Calculated properties

compound	space group	case	method	result
Cs2Au2Br5Cl	Fmm2	-	PET-MAD-S 1.6 (machine-learned potential)	formation energy -1.18 eV/atom
thortveitite (Sc2Si2O7)	C2/m	+2% biaxial strain in the (001) plane	DFT-PBE	calculated smallest direct gap 4.447 eV
ordered Cd0.5Hg0.5S	R3m	+1% strain along [11-20], no Poisson relaxation	DFT-PBE	lowest optical phonon at the zone centre (negative if imaginary) 32.06 cm⁻¹
TaPtS4	P2/m	at 0.5 GPa	r2SCAN+D3(BJ)	density of states within about 0.2 eV of the Fermi level 0.547 states/eV per atom
Ba4HfZr3O12	Im-3m	+2% biaxial strain in the (001) plane	GLLB-SC	electron effective mass 0.58 m_e
CaPbS2	R-3m	-	SevenNet-0 (machine-learned potential)	elastic constant C44 35.25 GPa
ordered Sc2Hf0.5Zr0.5O5	Amm2	(001) plane strained biaxially by -0.5%	DFT-PBEsol	energy relative to the unstrained cell 0.731 meV/atom; mean in-plane stress, positive in tension -1.504 GPa
ordered Sn0.5Si0.5O2	C2	(010) plane strained biaxially by -1.2%	PBE+D3(BJ)	volume 15.9 Å³/atom